Calculated properties

formula; system; functional; remark; result
hydroxylated monoclinic HfO2(-111), with 2.3 terminal OH and 2.3 bridging OH per nm²; "surface Hf atom (bonded to 6 O, and to N of the adsorbate; 1.6 Å below the adsorbate-free surface's top heavy atom) beside intact adsorbed (3-aminopropyl)triethoxysilane, coverage 0.76 per nm²"; PBEsol ΔSCF on r2SCAN+rVV10 geometries; "its lab check passed, but had no case like this; partly dissociated, with a bond stretched by over 18%; a bond of the surface opens; less sure for a transition metal in a compound"; Hf 4f7/2 core-level shift with respect to the substrate line 0.07 eV
α-cristobalite SiO2(101) with 4.9 single silanols per nm²; "Hf atom (in C8H22HfN3; bonded to 3 N, and to 2 O of the surface) of the adsorbed product of the step O-Hf(NEt2)3* + NH3 → O-Hf(NH2)(NEt2)2* + HNEt2 (earlier: Hf(NEt2)4 binds at O-H and loses NEt2 as HNEt2), coverage 0.61 per nm²"; PBEsol ΔSCF on r2SCAN+rVV10 geometries; "not checked against measurements; the product may have lower forms; less sure for a transition metal in a compound"; core-level Hf 4f7/2 binding-energy shift (relative to Hf bonded to 4 N in gaseous Hf(NEt2)4) 0.91 eV
hydroxylated monoclinic ZrO2(-111), with 4.5 bridging OH per nm²; "Hf atom (in Cl3Hf; bonded to 3 Cl, and to 3 O of the surface) of the adsorbed product of the step O-H* + HfCl4 → O-HfCl3* + HCl, coverage 0.75 per nm²"; r2SCAN ΔSCF on r2SCAN+rVV10 geometries; "not checked against measurements; the product may have lower forms; less sure for a transition metal in a compound"; "Hf 4f7/2 binding energy shift relative to Hf bonded to 4 Cl in gas-phase HfCl4 -2.90 eV; initial-state Hf 4f7/2 chemical shift referenced to Hf bonded to 4 Cl atoms in the free HfCl4 molecule -1.66 eV; final-state term of ΔBE(Hf 4f7/2) vs. gas-phase HfCl4 (reference Hf bonded to 4 Cl) -1.24 eV"